Calculated properties

crystal  symmetry  system  method  remark  effective diffusion activation energy, Al vacancy mechanism, c direction, 300 °C, including vacancy formation and migration [eV]  effective activation energy for diffusion along c via the Al antisite-vacancy pair at 300 °C (formation + migration) [eV]  effective activation energy for diffusion along c via the Hf antisite-vacancy pair at 300 °C (formation + migration) [eV]  Q_eff (Al interstitial, ∥ c, 300 °C), formation plus migration [eV]
Al3Hf  I4/mmm, tetragonal  off-stoichiometric, +0.2 at.% Hf, Strukturbericht D0_22  r²SCAN + dilute-defect thermodynamics  this method missed its lab check on diffusion in compounds  3.17  10.66  3.37  2.60